First-principles data

Q: What does r²SCAN+U with independent particles and r²SCAN+U's gap give for orthorhombic dititanium trioxide (Ti₂O₃) in Pbcn, orthorhombic?
A: The abs. coeff. (589 nm) is 11.53 per μm.

Q: What does r²SCAN with independent particles and HSE06's gap give for triclinic SbAs₉Cl₂₆ in P1, triclinic (gap: HSE06, wavelength: 589, thickness: 500)?
A: The abs. coeff. (589 nm) is 0.00 per μm, the maximum theoretical power conversion efficiency (PCE) of a solar absorber layer 500 nm thick is 13.8 % and the IPA optical dielectric constant is 3.88.